interstitial C at the coincidence interface of Si-terminated CoSi2(111) with bcc Ta(110), one solute atom per 1.22 nm², matched at 5:8 surface cells, rotated by 24.7°, Ta strained by 0.5% and -1.5%
functional: PBEsol
remark: the same calculation in r2SCAN missed its lab check; an idealized interface, with no sites tried inside the Ta; the conductor would break within itself first
change in ideal work of separation per segregant atom, Rice-Wang thermodynamic model, segregant on the CoSi2 fracture surface (negative if embrittling): 2.31 eV

B on an interfacial Si site (coincidence interface, Si-terminated CoSi2(111) / N-terminated WC-type TaN(0001)), solute coverage 1 atom per 0.86 nm², 7:12 coincidence cell, 10.9° rotation, TaN strained -2.2% and -2.2%
functional: PBEsol
remark: the same calculation in r2SCAN missed its lab check; an idealized interface, with no sites tried inside the TaN; a lower structure may exist; the clean interface may be only metastable; the conductor would break within itself first; the fracture surfaces are metastable
change in ideal work of separation per segregant atom, Rice-Wang thermodynamic model, segregant on the CoSi2 fracture surface (negative if embrittling): 0.44 eV

S at the Σ11 (113)[1-10] STGB in bcc Mo, 1 solute atom per 0.99 nm²
functional: r2SCAN
remark: only its sign was checked against measurements
Rice-Wang embrittlement energy per solute atom, signed negative for embrittlers and positive for cohesion enhancers, solute not redistributed after cleavage: -1.75 eV
Δ(2γ_int), solute left at its as-cleaved site: -0.28 J m-2

B at the coincidence interface of Mo(110) with Si-terminated 3C-SiC(111), one solute atom per 0.84 nm², matched at 6:5 surface cells, rotated by 19.5°, SiC strained by 2.3% and 0.2%
functional: RPBE
remark: the same calculation in r2SCAN missed its lab check; an idealized interface, with no sites tried inside the SiC; includes a transfer of charge that parted faces wouldn't have
change in ideal work of separation per segregant atom, Rice-Wang thermodynamic model, segregant on the SiC fracture surface (negative if embrittling): -0.41 eV